Crystal & System & Theory & Remark & Distance from Y to its nearest neighbor [Å] \\
\hline
Y_i in a-SiBCN:H (8% H) & total cell charge +3, mean over cells of the lowest-energy site & r²SCAN & this method missed its lab check; the glass is a bond-switching model; the guest binds to a flaw of the glass in some cells & 2.27 \\